First-principles data

| crystal | system | method | remark | result |
|---|---|---|---|---|
| gas-phase ligand exchange between WHCl4 and SiH4 to form WH2Cl3 and SiH3Cl | - | transition-state theory with Eckart tunneling on CCSD(T)//ωB97X-D3(BJ) (ωB97X-V for some structures) | not checked against measurements; strong spin-orbit coupling is left out; its basis overbinds saddles with such heavy atoms, so the barrier is probably too low | log₁₀[k∞(100 °C)/(cm³ molec⁻¹ s⁻¹)] -20.1; log₁₀[k∞(200 °C)/(cm³ molec⁻¹ s⁻¹)] -18.7; log₁₀[k∞(300 °C)/(cm³ molec⁻¹ s⁻¹)] -17.8; log₁₀[k∞(400 °C)/(cm³ molec⁻¹ s⁻¹)] -17.1 |
| the gas-phase abstraction Ti(N(CH3)2)2Cl2 + O → Ti(CH3NCH2)(N(CH3)2)Cl2 + OH | - | transition-state theory with Eckart tunneling on PW6B95-D3(BJ)//ωB97X-D3(BJ) | not checked against measurements; in ωB97M-V at 300 °C it's limited by collisions, so only an upper bound; overstated, as the saddle lies below the reactants; the pair may be trapped as a complex | log₁₀[k∞(100 °C)/(cm³ molec⁻¹ s⁻¹)] -9.2; log₁₀[k∞(200 °C)/(cm³ molec⁻¹ s⁻¹)] -9.2; log₁₀[k∞(300 °C)/(cm³ molec⁻¹ s⁻¹)] -9.1; log₁₀[k∞(400 °C)/(cm³ molec⁻¹ s⁻¹)] -9.1 |
| the gas-phase abstraction Mo((CH3)3CN)2(N(CH3)2)2 + OH → Mo(CH3C(CH2)(CH3)N)((CH3)3CN)(N(CH3)2)2 + H2O | - | transition-state theory with Eckart tunneling on PBE0-D3(BJ)//ωB97X-D3(BJ) | not checked against measurements; overstated, as the saddle lies below the reactants | log₁₀[k∞(100 °C)/(cm³ molec⁻¹ s⁻¹)] -10.4; log₁₀[k∞(200 °C)/(cm³ molec⁻¹ s⁻¹)] -11.1; log₁₀[k∞(300 °C)/(cm³ molec⁻¹ s⁻¹)] -11.5; log₁₀[k∞(400 °C)/(cm³ molec⁻¹ s⁻¹)] -11.8 |
| TaFI4 + HF → TaF2I3 + HI (gas-phase protonolysis) | - | transition-state theory with Eckart tunneling on PW6B95-D3(BJ)//ωB97X-D3(BJ) | the same calculation in ωB97M-V missed its lab check on rates | log₁₀[k∞(100 °C)/(cm³ molec⁻¹ s⁻¹)] -14.0; log₁₀[k∞(200 °C)/(cm³ molec⁻¹ s⁻¹)] -13.8; log₁₀[k∞(300 °C)/(cm³ molec⁻¹ s⁻¹)] -13.6; log₁₀[k∞(400 °C)/(cm³ molec⁻¹ s⁻¹)] -13.5 |
| gas-phase reaction RuOF4 + HN(CH3)2 → RuO(N(CH3)2)F3 + HF | - | transition-state theory with Eckart tunneling on PW6B95-D3(BJ)//ωB97X-D3(BJ) | the same calculation in ωB97M-V missed its lab check on rates; overstated, as the saddle lies below the reactants | log₁₀[k∞(100 °C)/(cm³ molec⁻¹ s⁻¹)] -9.4; log₁₀[k∞(200 °C)/(cm³ molec⁻¹ s⁻¹)] -9.5; log₁₀[k∞(300 °C)/(cm³ molec⁻¹ s⁻¹)] -10.1; log₁₀[k∞(400 °C)/(cm³ molec⁻¹ s⁻¹)] -10.6 |
| gas-phase abstraction by atomic F from Ni(tmeda)Cl2, giving Ni(CH3N(CH2)CH2CH2N(CH3)CH3)Cl2 and HF | tmeda: tetramethylethylenediamine | transition-state theory with Eckart tunneling on PW6B95-D3(BJ)//ωB97X-D3(BJ) | not checked against measurements; in ωB97M-V at 300 °C it's limited by collisions, so only an upper bound; spin-contaminated; part of the path wasn't followed, so the barrier may be higher; overstated, as the saddle lies below the reactants | log₁₀[k∞(100 °C)/(cm³ molec⁻¹ s⁻¹)] -9.3; log₁₀[k∞(200 °C)/(cm³ molec⁻¹ s⁻¹)] -9.2; log₁₀[k∞(300 °C)/(cm³ molec⁻¹ s⁻¹)] -9.2; log₁₀[k∞(400 °C)/(cm³ molec⁻¹ s⁻¹)] -9.2 |
| GeH4 + Si2Cl6 → GeH3SiCl3 + SiHCl3 (silylation, gas phase) | - | transition-state theory with Eckart tunneling on ωB97M-V//ωB97X-D3(BJ) | not checked against measurements | log₁₀[k∞(100 °C)/(cm³ molec⁻¹ s⁻¹)] -51.8; log₁₀[k∞(200 °C)/(cm³ molec⁻¹ s⁻¹)] -43.7; log₁₀[k∞(300 °C)/(cm³ molec⁻¹ s⁻¹)] -38.3; log₁₀[k∞(400 °C)/(cm³ molec⁻¹ s⁻¹)] -34.5 |
| TaCl5 + CH3CH2OH → Ta(CH3CH2O)Cl4 + HCl (gas-phase protonolysis) | - | transition-state theory with Eckart tunneling on ωB97M-V//ωB97X-D3(BJ) | this method missed its lab check on rates; overstated, as the saddle lies below the reactants | log₁₀[k∞(100 °C)/(cm³ molec⁻¹ s⁻¹)] -12.9; log₁₀[k∞(200 °C)/(cm³ molec⁻¹ s⁻¹)] -13.2; log₁₀[k∞(300 °C)/(cm³ molec⁻¹ s⁻¹)] -13.4; log₁₀[k∞(400 °C)/(cm³ molec⁻¹ s⁻¹)] -13.5 |
| gas-phase protolysis TaH3Cp2 + HCl → TaH2Cp2Cl + H2 | - | transition-state theory with Eckart tunneling on r2SCAN-D4//ωB97X-D3(BJ) | the same calculation in ωB97M-V missed its lab check on rates | log₁₀[k∞(100 °C)/(cm³ molec⁻¹ s⁻¹)] -21.9; log₁₀[k∞(200 °C)/(cm³ molec⁻¹ s⁻¹)] -19.9; log₁₀[k∞(300 °C)/(cm³ molec⁻¹ s⁻¹)] -18.5; log₁₀[k∞(400 °C)/(cm³ molec⁻¹ s⁻¹)] -17.5 |
| gas-phase abstraction Cu(hfac)(vtms) + OH → Cu(Si(CH2)(CH3)2(CHCH2))(hfac) + H2O | hfac: hexafluoroacetylacetonate, vtms: vinyltrimethylsilane, SiC5H12 | transition-state theory with Eckart tunneling on r2SCAN-D4//ωB97X-D3(BJ) | not checked against measurements; overstated, as the saddle lies below the reactants | log₁₀[k∞(100 °C)/(cm³ molec⁻¹ s⁻¹)] -9.3; log₁₀[k∞(200 °C)/(cm³ molec⁻¹ s⁻¹)] -9.7; log₁₀[k∞(300 °C)/(cm³ molec⁻¹ s⁻¹)] -10.3; log₁₀[k∞(400 °C)/(cm³ molec⁻¹ s⁻¹)] -10.8 |
| the gas-phase ligand exchange GaH(CH3)2 + AlH3 → GaH2(CH3) + AlH2(CH3) | - | transition-state theory with Eckart tunneling on r2SCAN-D4//ωB97X-D3(BJ) | not checked against measurements; in ωB97M-V at 300 °C it's limited by collisions, so only an upper bound; overstated, as the saddle lies below the reactants | log₁₀[k∞(100 °C)/(cm³ molec⁻¹ s⁻¹)] -9.3; log₁₀[k∞(200 °C)/(cm³ molec⁻¹ s⁻¹)] -9.3; log₁₀[k∞(300 °C)/(cm³ molec⁻¹ s⁻¹)] -9.3; log₁₀[k∞(400 °C)/(cm³ molec⁻¹ s⁻¹)] -9.3 |
| the gas-phase ligand exchange W((CH3)3CN)2(N(CH3)2)2 + AlH3 → WH((CH3)3CN)2(N(CH3)2) + AlH2(N(CH3)2) | - | transition-state theory with Eckart tunneling on r2SCAN-D4//ωB97X-D3(BJ) (ωB97X-V for some structures) | not checked against measurements; in ωB97M-V at 300 °C it's limited by collisions, so only an upper bound; overstated, as the saddle lies below the reactants; the pair may be trapped as a complex | log₁₀[k∞(100 °C)/(cm³ molec⁻¹ s⁻¹)] -9.4; log₁₀[k∞(200 °C)/(cm³ molec⁻¹ s⁻¹)] -9.3; log₁₀[k∞(300 °C)/(cm³ molec⁻¹ s⁻¹)] -9.3; log₁₀[k∞(400 °C)/(cm³ molec⁻¹ s⁻¹)] -9.3 |
| gas-phase ligand exchange between AlH(CH3)2 and SiF4 to form AlH(CH3)F and SiF3CH3 | - | transition-state theory with Eckart tunneling on ωB97M-V//ωB97X-D3(BJ) | not checked against measurements | log₁₀[k∞(100 °C)/(cm³ molec⁻¹ s⁻¹)] -19.3; log₁₀[k∞(200 °C)/(cm³ molec⁻¹ s⁻¹)] -18.3; log₁₀[k∞(300 °C)/(cm³ molec⁻¹ s⁻¹)] -17.6; log₁₀[k∞(400 °C)/(cm³ molec⁻¹ s⁻¹)] -17.1 |
| the gas-phase ligand exchange TiF4 + In(CH3)3 → Ti(CH3)F3 + In(CH3)2F | - | transition-state theory with Eckart tunneling on r2SCAN-D4//ωB97X-D3(BJ) | not checked against measurements; a lower saddle may exist; overstated, as the saddle lies below the reactants | log₁₀[k∞(100 °C)/(cm³ molec⁻¹ s⁻¹)] -18.8; log₁₀[k∞(200 °C)/(cm³ molec⁻¹ s⁻¹)] -16.6; log₁₀[k∞(300 °C)/(cm³ molec⁻¹ s⁻¹)] -15.3; log₁₀[k∞(400 °C)/(cm³ molec⁻¹ s⁻¹)] -14.9 |
| gas-phase ligand exchange Ni(Me-amd)2 + AlH3 → NiH(Me-amd) + AlH2(Me-amd) | Me-amd: N,N'-dimethylacetamidinate | transition-state theory with Eckart tunneling on r2SCAN-D4//ωB97X-D3(BJ) | not checked against measurements; in ωB97M-V at 300 °C it's limited by collisions, so only an upper bound; needs a change of spin, so may be far slower; overstated, as the saddle lies below the reactants; the pair may be trapped as a complex | log₁₀ k∞ at 100 °C (triplet PES, k∞ in cm³ molec⁻¹ s⁻¹) -9.4; log₁₀ k∞ at 200 °C (triplet PES, k∞ in cm³ molec⁻¹ s⁻¹) -9.3; log₁₀ k∞ at 300 °C (triplet PES, k∞ in cm³ molec⁻¹ s⁻¹) -9.3; log₁₀ k∞ at 400 °C (triplet PES, k∞ in cm³ molec⁻¹ s⁻¹) -9.2 |
| gas-phase ligand exchange Ir(CH2CHCHCH2)Cp + AlCl3 → Ir(CH2CHCHCH2)Cl + AlCpCl2 | - | transition-state theory with Eckart tunneling on ωB97M-V//ωB97X-D3(BJ) | not checked against measurements; in ωB97M-V at 300 °C it's limited by the products' separation, so only an upper bound; the pair may be trapped as a complex | log₁₀[k∞(100 °C)/(cm³ molec⁻¹ s⁻¹)] -30.7; log₁₀[k∞(200 °C)/(cm³ molec⁻¹ s⁻¹)] -25.8; log₁₀[k∞(300 °C)/(cm³ molec⁻¹ s⁻¹)] -22.7; log₁₀[k∞(400 °C)/(cm³ molec⁻¹ s⁻¹)] -20.4 |